Computed values

We ran r2SCAN on Mg<sub>3</sub>BeAl<sub>8</sub>O<sub>16</sub> [P6<sub>3</sub>mc] (remark: signs depend on the cell's orientation) and found that its second-harmonic generation coefficient d33 is 0.08 pm/V and its second-harmonic generation coefficient d31 is -0.01 pm/V.